First-principles data

Task: estimate the RPBE result for substitutional S on W sites at the WSi₂(110)/TaN(0001) interface (tetragonal WSi₂, Ta-terminated WC-type TaN) (one solute atom per 0.71 nm², matched at 4:9 surface cells, rotated by 0.2°, TaN strained by 3.1% and 2.3%) (remark: the same calculation in r2SCAN missed its lab check; an idealized interface, with no sites tried inside the TaN; the conductor would break within itself first).
Answer: Rice-Wang change in the work of separation per solute atom (negative if embrittling) (solute on the WSi2 fracture surface) -3.15 eV

Task: estimate the HISS result for Ir on Hf's site in monoclinic HfO2 [P21/c] (net spin 1 μB at charge -4 and 0 μB at charge -5, in a metastable form at charge -4) (remark: it has rearranged away from the named sites; one charge is never the lowest (negative U); an unsure charge correction; the host also self-traps holes; such values missed their lab check).
Answer: emission width at 0 K (hole capture at charge -5) 0.50 eV

Q: What does rev-vdW-DF2 give for PO adsorbed on Si-terminated PtSi(011) (axes b < a < c)?
A: The net Bader charge on the adsorbate is -0.91 e, the work function change on adsorption (one adsorbate per 1.58 nm²) is 0.07 eV and the highest harmonic wavenumber of the adsorbate is 639 cm-1.

Task: estimate the r2SCAN ΔSCF on r2SCAN+rVV10 geometries result for an F atom (in F2N; bonded to N; one of 2 alike) of reacted NF3 (split into CH3F2N (with CH3 from the slab, with no bond to the surface) and F (on Si)) on (101) surface of α-cristobalite SiO₂ bearing 2.4 trimethylsiloxy and 2.4 OH groups per square nanometer (coverage 0.61 per nm²) (remark: not checked against measurements; one of several forms of this termination; other products may be lower).
Answer: core-level F 1s binding-energy shift (relative to F bonded to N in gaseous NF3) -3.23 eV, initial-state part of the F 1s shift (relative to F bonded to N in gaseous NF3) -1.92 eV and final-state (screening) part of the F 1s shift (relative to F bonded to N in gaseous NF3) -1.31 eV

Q: What does r2SCAN give for a Zn atom (bonded to 5 O; 2.54 Å from the defect) at an O vacancy holding two H (charge +2; as one H on metal and a hydroxyl; the missing O was bonded to 2 Ga and 1 Zn; nearest metals Ga at 1.8 Å, Zn at 1.9 Å, Ga at 2.4 Å, In at 2.8 Å and Zn at 3.6 Å) in amorphous InGaZnO4 (cooled at 270 K/ps) (remark: not checked against measurements; a learned potential made the glass; includes a lasting rearrangement of the glass; without the cell's charged background, about 0.2 eV higher per unit of positive charge; with the core hole its sign may differ)?
A: The initial-state Zn 1s binding-energy shift (relative to its element's mean in the defect-free film) is -0.12 eV and the initial-state Zn 1s binding-energy shift (relative to the same atom without the defect) is -0.08 eV.

Q: What does PBE0-D3(BJ) give for gaseous HfCp(NH2)3?
A: The dipole moment is 0.14 D, the HOMO energy is -6.58 eV, the theoretical HOMO-LUMO gap is 6.26 eV, the zero-point energy is 416.9 kJ/mol, the standard entropy at 298 K is 448 J/(mol K) and the harmonic wavenumber of the strongest infrared band is 598 cm-1.

Q: What does rev-vdW-DF2 give for CHCC(O)CHCCC(ads) on Ir(211) (remark: this method missed its lab check)?
A: The formation energy (against CH4(g), H2O(g) and H2(g)) is 8.48 eV.

Q: What does harmonic transition-state theory on r2SCAN+rVV10//rev-vdW-DF2 give for SiH₂F(ads) → SiHF(ads) + H(ads) on the Rh(211) surface (remark: the same calculation in rev-vdW-DF2 missed its lab check on barriers; a bond is so stretched that an adsorbate may be little more than its pieces; the slab's lower magnetic state isn't used)?
A: The log10 of the forward rate constant in s⁻¹ (200 °C) is 13.0, the log10 of the forward rate constant in s⁻¹ (300 °C) is 13.0 and the log10 of the forward rate constant in s⁻¹ (400 °C) is 13.0.

Q: What does r2SCAN on r2SCAN+rVV10 geometries give for the reaction Al-N + NH3 → Al-NH2 + H-N of one molecule with one Al-N bond in amorphous AlN (at one 1.86 Å bond picked for a low product, with the attacked Al bonded to 4 N, and the leaving N to 4 Al at angles of 94°, 101° and 139° to the bond) (remark: barely checked against measurements; a learned potential made the glass; other bonds change too; probably about 0.2 eV too low, to judge by coupled cluster on molecules; the search is unsure in glasses with a metal; next to no barrier is left with zero-point energy; the attacked bond doesn't fully break)?
A: The activation barrier (from the molecule's lowest state beside the bond) is 0.10 eV.

Q: What does r2SCAN+rVV10 give for polar orthorhombic (Pca21) ZrO2 with Gd on 6.25% of the cation sites and compensating vacancies on 1.56% of the O sites ((111) film at +2% biaxial strain, one quasi-random Zr30Gd2O63 cell)?
A: The effective coordination number of Gd is 6.9, the mean bond length of Gd is 2.337 Å, the effective coordination number of Zr is 6.5, the mean bond length of Zr is 2.151 Å, the effective coordination number of O is 3.3 and the mean bond length of O is 2.158 Å.

Q: What does HSE06 on r2SCAN geometries give for an O atom (neighbours Ga at 1.85 Å (which has 4 O), Ga at 1.85 Å (3 O), Zn at 1.98 Å (5 O); 3.0 Å from the defect) at an O vacancy (charge +1; the missing O was bonded to 1 Ga and 2 Zn; nearest metals Ga at 1.8 Å, Zn at 2.0 Å, Zn at 2.3 Å, Zn at 3.1 Å and Zn at 3.1 Å) in amorphous InGaZnO_x (In/Ga/Zn molar ratio 1/1/4) (remark: a learned potential made the glass; this form is never the stable one in HSE06)?
A: The net s spin on the atom (in its PAW sphere) is 0.006 electrons and the net p spin on the atom (in its PAW sphere) is 0.044 electrons.

Task: estimate the scalar-relativistic r2SCAN result for an isolated pair of neutral Ba and Pb atoms (lowest electronic state found, classical scattering by the repulsive part of the potential, by centre-of-mass energy) (remark: not checked against measurements).
Answer: momentum-transfer cross section (at 100 eV) 6.51 Å², momentum-transfer cross section (at 300 eV) 4.14 Å², momentum-transfer cross section (at 1000 eV) 2.39 Å² and momentum-transfer cross section (at 3000 eV) 1.33 Å²